- ThRh$_2$Ga (P6$_3$/mmc): r2SCAN interband contribution to ε$_2$ at 3 eV 12, interband contribution to ε$_2$ at 5 eV 11
- LaIrAl2 (R-3m): r2SCAN interband contribution to ε$_2$ at 0.5 eV 40, interband contribution to ε$_2$ at 0.75 eV 14, interband contribution to ε$_2$ at 1 eV 23, interband contribution to ε$_2$ at 1.25 eV 19, interband contribution to ε$_2$ at 1.5 eV 16, interband contribution to ε$_2$ at 2 eV 11
- Mn$_2$VGa (Fm$\bar{3}$m): r2SCAN interband contribution to ε$_2$ at 0.5 eV 15, interband contribution to ε$_2$ at 0.75 eV 17, interband contribution to ε$_2$ at 1 eV 17, interband contribution to ε$_2$ at 1.25 eV 13, interband contribution to ε$_2$ at 1.5 eV 27, interband contribution to ε$_2$ at 2 eV 16
- Cu$_3$Zn$_5$ (Cmmm): r2SCAN interband contribution to ε$_2$ at 0.5 eV 17, interband contribution to ε$_2$ at 0.75 eV 3.7, interband contribution to ε$_2$ at 1 eV 1.5, interband contribution to ε$_2$ at 1.25 eV 0.89, interband contribution to ε$_2$ at 1.5 eV 0.69, interband contribution to ε$_2$ at 2 eV 6.9
- Sr3Pd2Au2Ge4 (Immm): r2SCAN interband contribution to ε$_2$ at 0.5 eV 33, interband contribution to ε$_2$ at 0.75 eV 24, interband contribution to ε$_2$ at 1 eV 24, interband contribution to ε$_2$ at 1.25 eV 26, interband contribution to ε$_2$ at 1.5 eV 22, interband contribution to ε$_2$ at 2 eV 9.9
- Hf$_5$Al (Cmmm): r2SCAN interband contribution to ε$_2$ at 0.5 eV 70, interband contribution to ε$_2$ at 0.75 eV 55, interband contribution to ε$_2$ at 1 eV 47, interband contribution to ε$_2$ at 1.25 eV 42, interband contribution to ε$_2$ at 1.5 eV 32, interband contribution to ε$_2$ at 2 eV 20
- TbAl3 (R-3m): r2SCAN interband contribution to ε$_2$ at 0.5 eV 66, interband contribution to ε$_2$ at 0.75 eV 45, interband contribution to ε$_2$ at 1 eV 39, interband contribution to ε$_2$ at 1.25 eV 31, interband contribution to ε$_2$ at 1.5 eV 30, interband contribution to ε$_2$ at 2 eV 31
- BaPd$_2$Ag (R$\bar{3}$m): r2SCAN interband contribution to ε$_2$ at 0.5 eV 1.5, interband contribution to ε$_2$ at 0.75 eV 1.1, interband contribution to ε$_2$ at 1 eV 5.2, interband contribution to ε$_2$ at 1.25 eV 7.7, interband contribution to ε$_2$ at 1.5 eV 8.6, interband contribution to ε$_2$ at 2 eV 7.6